| Crystal | Space group | Case | Theory | Remark | Result |
|---|---|---|---|---|---|
| SrAuP | P213 | - | SevenNet-0 (machine-learned potential) | - | longitudinal speed of sound in a polycrystal 3.202 km/s; transverse speed of sound in a polycrystal 1.447 km/s; elastic Debye temperature 166.5 K |
| monoclinic SiSn | Cm, No. 8 | Sb_Sn (site 5 of 5), 1 in 15 | r2SCAN | doubtful | substitution energy 0.8 eV |
| orthorhombic Ti3FeN (1 1 0) surface | Cmcm, No. 63 | 5.7 Å film | HSE06 | - | work function 3.0 eV |
| triclinic CoRh3As4P4 | P1, No. 1 | - | HSE06 | - | mean distance from Co to its 7 nearest neighbours 2.382 Å |
| triclinic SbBO3 | P-1, No. 2 | two-dimensional structure, 1 layer | HSE06+D3(BJ) | - | ionization energy 6.6 eV |
| MgZn5Se2Te4 | P3m1 | neutral Se vacancy (site 2 of 2), 36-atom cell, from the pure elements | PBEsol | - | formation energy 3.2 eV |
| MgZn3S2Se2 | Pm | - | GW (G₀W₀@r2SCAN) | - | computed band gap 3.3 eV |
| Pt2GaSi | P21/m | - | AM05 | - | density of states within about 0.4 eV of the Fermi level 0.237 states/eV per atom |
| trigonal Cs3Cl2Br | P-3m1, No. 164 | - | DD-RSH-CAM | - | computed widest gap near the Fermi level 7.950 eV; computed gap between filled and empty levels 7.950 eV |
| lithium niobate-type ZnGeO3 | - | Se_Zn, 1 in 8 | r2SCAN+rVV10 | - | computed widest gap near the Fermi level 1.983 eV; computed gap between filled and empty levels 0.438 eV |
| GaB2As2Sb | Imm2 | (100) surface, 3.5 Å film | LDA | - | computed smallest direct gap 1.327 eV |
| orthorhombic SiGeC2 | Pmn2_1, No. 31 | - | r2SCAN | - | density 4.458 g/cm³; mean distance to the nearest neighbour 1.899 Å; lattice constant a 3.149 Å; lattice constant b 5.442 Å; lattice constant c 5.423 Å; mean distance from Si to its 4 nearest neighbours 1.903 Å |
| tetragonal ThIrSi3 | I4mm, No. 107 | Ga_Si (5-fold site), under -2% of biaxial strain in the (001) plane (on the ordered crystal's own axes), 16.7% Ga | PBEsol | - | density of states within about 0.4 eV of the Fermi level 0.402 states/eV per atom |
| SnZnTe2 | Pmmn | - | rev-vdW-DF2 | doubtful: the k-mesh, or the interpolation on it, may be too coarse | reflectance at 589 nm 55.33 %; refractive index at 589 nm 3.193; extinction coefficient at 589 nm 3.318 |
| tetragonal HfFe2B2 | I4/mmm, No. 139 | neutral V_B, 40-atom cell, from the pure elements | vdW-DF2 | doubtful: it includes the strain energy of another functional's geometry | formation energy 1.8 eV |
| orthorhombic Cd3Hg3SeTe5 | Pmm2, No. 25 | neutral V_Hg (site 3 of 3), 24-atom cell | PBEsol | - | mean outward shift of the defect site's first shell of neighbours -0.270 Å; largest shift of a host atom 0.297 Å |